Computed values

DFT-r2SCAN predicts that a (001) slab of Mo₃NiPt₂ (P2₁/m) (no spin) has a work function Φ of 5.12 eV.
r2SCAN+rVV10 predicts that the (012) surface of MoS3 (P21/m) has a work function Φ of 5.25 eV.
DFT-r2SCAN gives a (112̄2) slab of Sc₃Ti₂Ge₃ (P6₃/mcm) a work function Φ of 3.79 eV.
DFT-r2SCAN predicts that the (112) surface of TaOsB (Pnma) has a work function Φ of 4.76 eV.
DFT-r2SCAN gives a (0001) slab of Mo₃Ga₂N₂ (P6̄m2) a work function Φ of 4.68 eV.
DFT-r2SCAN predicts that the (001) surface of Ti2TcAl (Cmcm) has a work function Φ of 4.57 eV.
DFT-r2SCAN gives a (101̄2) slab of NiPt (P6₃/mmc) a work function Φ of 5.09 eV.
DFT-r2SCAN gives the (110) surface of ThCoGe2 (Cmcm) (no spin) a work function Φ of 3.38 eV.
DFT-r2SCAN gives the (40-1) surface of η2-CuAl (C2/m) a work function Φ of 4.43 eV.
DFT-r2SCAN gives the (11-20) surface of Al2SiB2 (P63cm) a work function Φ of 4.18 eV.
DFT-r2SCAN gives a (112̄2) slab of Ti₃N (P6₃22) a work function Φ of 3.27 eV.
r2SCAN+rVV10 predicts that a (331) slab of LiVIr₂ (Fm3̄m) has a work function Φ of 4.16 eV.
DFT-r2SCAN predicts that a (101̄) slab of FeCoP₂ (P2₁/m) (no spin) has a work function Φ of 5.30 eV.
DFT-r2SCAN gives a (112) slab of HfIrGe (Pnma) a work function Φ of 4.45 eV.
DFT-r2SCAN predicts that a (112̄2) slab of La₂Th₃Ge₃C (P6₃/mcm) has a work function Φ of 2.90 eV.
DFT-r2SCAN gives the (100) surface of Nb2Fe2CoSi (Cmcm) a work function Φ of 4.24 eV.